Task: estimate the PET-OMat-S (machine-learned potential) result for LiRh$_{2}$Mg in Fm-3m.
Answer: K$_{0}$ 103 GPa

Task: estimate the HISS result for La2PdZn2 in C2/m.
Answer: computed bandgap energy 0.00 eV

Task: estimate the PET-OMat-S (machine-learned potential) result for Sc$_{2}$NiAs in Amm2 (-3% biaxial strain in the (001) plane, other dimensions held).
Answer: lowest Γ-point phonon frequency excluding acoustic modes (imaginary reported as negative) 132.9 cm⁻¹

Task: estimate the DFT-PBEsol result for Ti2TaBi in P4/mmm.
Answer: electronic density of states near the Fermi level (within about 0.2 eV) 0.768 states/eV per atom, average v$_{F}$ 3.326 10⁵ m/s, G$_{H}$ 68.43 GPa, aggregate Young's modulus Y (VRH) 175.1 GPa, elastic stiffness coefficient c$_{11}$ 212.6 GPa and elastic stiffness coefficient c$_{12}$ 105.8 GPa

Q: What does DFT (LDA) give for copper germanium telluride in Imm2 (-1% biaxial strain in the (010) plane)?
A: The computed bandgap energy is 0.00 eV.

Task: estimate the DFT-r2SCAN result for MgZn$_{3}$Se$_{3}$Te in R3m.
Answer: orientationally averaged effective hole mass (harmonic average) 0.313 m₀

Task: estimate the PET-OMat-S (machine-learned potential) result for TaTiMn in Imma.
Answer: lowest Γ-point phonon frequency excluding acoustic modes (imaginary reported as negative) 122.8 cm⁻¹

Task: estimate the PET-OMAD-S (machine-learned potential) result for MgZn3STe3 in Pmm2.
Answer: Debye temperature (elastic) 223.9 K

Task: estimate the r²SCAN+SOC result for ZrGa2 in P6/mmm.
Answer: computed bandgap energy 0.00 eV

Task: estimate the r²SCAN+D3(BJ)-ATM result for ScNbS$_{4}$ in P2/c.
Answer: E$_{f}$ -1.48 eV per atom

Task: estimate the DFT-PBEsol result for MgPd$_{3}$Au$_{2}$ in P-3m1.
Answer: lowest Γ-point phonon frequency excluding acoustic modes (imaginary reported as negative) 73.66 cm⁻¹

Q: What does DFT-r2SCAN give for HfTiSn$_{2}$C$_{4}$ in P3m1 (-1% biaxial strain in the (11-20) plane)?
A: The ε$_{s}$ is 16.9.

Q: What does DFT-r2SCAN give for Nb4InC2O in P-6m2?
A: The room-temperature resistivity is 46.1 μΩ·cm.

Task: estimate the DFT-PBEsol result for TaHfInC in P-3m1.
Answer: mean atomic volume 16.2 Å³ per atom

Task: estimate the rev-vdW-DF2 result for RbKAgSb in Ama2.
Answer: computed bandgap energy 1.20 eV

Task: estimate the PET-OMat-S (machine-learned potential) result for CaGa$_{3}$ in Pm-3m.
Answer: lowest Γ-point phonon frequency excluding acoustic modes (imaginary reported as negative) 73.37 cm⁻¹

Q: What does DFT-HSE06 give for 4H-copper (remark: doubtful)?
A: The average v$_{F}$ is 14.02 10⁵ m/s.

Q: What does DFT-PBEsol give for Mg3CdO4 in Pmmm (+0.75% uniaxial strain along [100])?
A: The lowest Γ-point phonon frequency excluding acoustic modes (imaginary reported as negative) is 114.3 cm⁻¹, the mean electronic dielectric constant ε$_{∞}$ is 3.983 and the zero-frequency electronic refractive index (directional average) is 1.996.

Q: What does WC give for MgMoRh$_{2}$ in P4/mmm (remark: doubtful)?
A: The average v$_{F}$ is 4.918 10⁵ m/s.

Q: What does DFT-PBEsol give for HgZn$_{4}$Se$_{2}$Te$_{3}$ in R3m?
A: The lowest Γ-point phonon frequency excluding acoustic modes (imaginary reported as negative) is 18.94 cm⁻¹.

Q: What does DFT-HSE06 give for MgInCl$_{3}$ in Pm-3m?
A: The computed smallest valence-to-conduction band gap at the same k-point is 4.387 eV.

Task: estimate the r²SCAN+D3(BJ)-ATM result for In$_{3}$AlNP$_{3}$ in Cm (+1.8% shear strain between [001] and [010]).
Answer: computed bandgap energy 0.00 eV

Q: What does DFT-PBEsol give for Ba$_{2}$Fe$_{2}$OS$_{2}$F$_{2}$ in I4/mmm?
A: The magnetic moment is 0.83 Bohr magnetons per atom.

Task: estimate the DFT (LDA) result for TlIn$_{2}$H$_{3}$F$_{6}$ in C2/m.
Answer: conduction-band effective mass 0.54 m₀

Q: What does DFT-PBEsol give for CrRh$_{4}$CuGa$_{2}$ in P4/mmm (at 7.5 GPa)?
A: The mean atomic volume is 12.7 Å³ per atom.

Task: estimate the SevenNet-0 (machine-learned potential) result for AlGa3Te6 in P1.
Answer: E$_{f}$ -0.38 eV per atom

Task: estimate the ωB97X result for B$_{2}$NAs in P-4m2 (at 7.5 GPa).
Answer: computed bandgap energy 5.55 eV

Q: What does DFT-PBEsol give for Ag$_{8}$SF$_{6}$ in R-3?
A: The mean atomic volume is 15.5 Å³ per atom.

Q: What does PET-MAD-S 1.6+D3(BJ) (machine-learned potential) give for Na$_{2}$AlF$_{5}$ in P4/mmm?
A: The lowest Γ-point phonon frequency excluding acoustic modes (imaginary reported as negative) is -108.5 cm⁻¹.

Q: What does RPA@r²SCAN give for LiNbO3-type ZnTiO3 in R3c?
A: The E$_{f}$ is -2.60 eV per atom.
Experimentally, ZnTiO3 (R-3) has a formation enthalpy of -2.681 eV/atom (298 K).

Q: What does DFT-PBEsol give for IrPTe in P2$_{1}$3?
A: The zero-frequency electronic refractive index (directional average) is 4.257 and the double refraction (n$_{e}$ − n$_{o}$) is 0.000.

Task: estimate the DFT-HSE06 result for MgZnSe$_{2}$ in R3m.
Answer: computed bandgap energy 2.74 eV